Simulation summary

diffusion of the Ti self-interstitial along the Σ5 (210)[001] symmetric tilt grain boundary in rock-salt TiN by GGA-PBEsol (remark: not checked against measurements) -> energy change on moving the defect from bulk TiN to the boundary (negative if energetically favourable) -8.50 eV
free monolayer of h-BN, one impact of a neutral 5 eV H atom, incident along the normal, aimed at a point 0.1 Å from the highest B atom, on a line that passes 0.10 Å from B at the top and 1.38 Å from N at the top, slab at 0 K by r²SCAN molecular dynamics (remark: one trajectory, not a mean) -> E$_{kin}$ of the remaining atoms at the final time step (77 fs) 0.34 eV, final potential energy gain after 77 fs 0.39 eV, total energy absorbed by the damping that represents the bulk at the final time of 77 fs 0.00 eV
one Br atom + pristine 1L-WS$_{2}$ (1H phase, no substrate) by transition-state theory on rev-vdW-DF2 on r²SCAN+rVV10 geometries (remark: not checked against measurements; bonds of the sheet break open; new bonds form within the sheet; the atom probably desorbs more easily than it passes; rough, by a factor of ten or more; no tunnelling) -> log10 k (k in s⁻¹) for crossing the sheet's penetration barrier at 25 °C, starting from the landing site -147.4, log10 k (k in s⁻¹) for crossing the sheet's penetration barrier at 400 °C, starting from the landing site -59.2
zirconium nitride (Fm-3m, no. 225), compression ∥ [111], all other σ$_{ij}$ = 0 by r²SCAN -> transverse strain along [1-10] at 0.8% compressive strain 0.2 %, transverse strain along [1-10] at 2% compressive strain 0.6 %, transverse strain along [1-10] at 4% compressive strain 1.2 %, transverse strain along [1-10] at 6% compressive strain 1.8 %, transverse strain along [1-10] at 8% compressive strain 2.4 %, transverse strain along [1-10] at 10% compressive strain 3.2 %
Ga$_{2}$O$_{3}$ with an amorphous structure, O atom (bonded to 3 Ga; 2.32 Å from the defect) at an O vacancy with one H 2.4 Å away (charge -1; as H on metal; the missing O was bonded to 4 Ga; the metals nearest to the vacant site are Ga at 1.2 Å, Ga at 1.5 Å, Ga at 3.2 Å, Ga at 3.4 Å and Ga at 3.4 Å) by HSE06 on r²SCAN geometries (remark: such values missed their lab check; a learned potential made the glass; metals trap two of the electrons) -> oxygen-17 quadrupolar coupling C_Q 2.58 MHz
Sr/Sn co-substituted wurtzite GaN with cation-site fractions of 16.7% Sr and 16.7% Sn, fully relaxed Ga$_{32}$Sr$_{8}$Sn$_{8}$N$_{48}$ supercell, one special quasi-random structure by r²SCAN+rVV10 (remark: not checked against measurements; the gap is narrow, which makes responses unsure; linear only in small strains; functionals disagree widely) -> thickness-extensional coupling factor squared, k_t² 0.3 %
beryllium and tin co-doped GaN, rocksalt phase, at 8.33% and 8.33% of the cation sites, respectively, fully relaxed Ga$_{40}$Be$_{4}$Sn$_{4}$N$_{48}$ supercell, one special quasi-random structure by LDA (remark: not checked against measurements) -> unit-cell edge length a 4.221 angstrom
intermediate of the gas-phase silylation Pt(CH3)2(cod) + SiH2Cl2 → Pt(SiHCl2)(CH3)(cod) + CH4, singlet, whose only reacting bonds are the old Pt-C and the new Pt-Si; cod: 1,5-cyclooctadiene by ωB97M-V//ωB97X-D3(BJ) (remark: not checked against measurements) -> H(298 K) − ΣH(free reactants, 298 K) -26.4 kJ mol⁻¹
interstitial O near the interface of amorphous SiO2 on amorphous InGaZnO4, 5.1 Å into the amorphous InGaZnO4 from interface 1, bonded to 1 O at charge +2, bonded to 1 Ga + 1 In + 1 Zn at charge 0 by TASK (remark: one site in one model; the glass itself may hold the carrier; includes a wider rearrangement of the stack; the defect moves or rebonds away from this site; not converged with the cell's size; its depth differs with its charge; the same calculation in HSE06 missed its lab check) -> E(+2/0) − E$_{V}$, with E$_{V}$ of amorphous InGaZnO$_{4}$ 0.98 eV
clean Cu$_{2}$O(111) slab, Cl atom (in Cl3Si; bonded to Si, and to Cu of the surface) of reacted SiCl4 (split into Cl3Si (on Cu and O) and Cl (on Cu)), surface coverage 0.81 nm⁻² by HSE06 ΔSCF on r²SCAN+rVV10 geometries (remark: its lab check passed, but had no case like this; another termination may be more stable; the surface is metastable, as it has a lower form; includes a rearrangement of the slab; other products may be lower; less sure, as electrons probably drifted into a level that the hole pulls down) -> binding energy E$_{b}$ of the chlorine 2p3/2 level with respect to the vacuum level of the surface without adsorbates (calibrated to one measured line) 205.95 eV
amorphous Ga-Zn-O with Ga:Zn = 1:2, Ga atom (bonded to 4 O; 3.92 Å from the defect) at an O vacancy holding one H (charge +1; as H on metal; the missing O was bonded to 1 Ga and 2 Zn; nearest metals Ga at 1.7 Å, Zn at 1.9 Å, Zn at 3.3 Å, Zn at 3.3 Å and Ga at 3.3 Å) by r²SCAN (remark: such values missed their lab check; a learned potential made the glass) -> C_Q(⁷¹Ga) -10.8 MHz, asymmetry η$_{Q}$ of the quadrupole coupling tensor 0.76
AlH3(N(CH3)3) adsorbed on Al/Ir-terminated IrAl(110) precovered with 2.9 PF3 per nm², 1.02 nm² cell by r²SCAN+rVV10//rev-vdW-DF2 (remark: the same calculation in rev-vdW-DF2 missed its lab check on clean surfaces; a bond is so stretched that an adsorbate may be little more than its pieces; it may split as it lands) -> adsorption energy ΔE$_{ads}$ (exothermic negative) -3.85 eV, adsorption energy difference from the bare surface (positive if weaker) 0.38 eV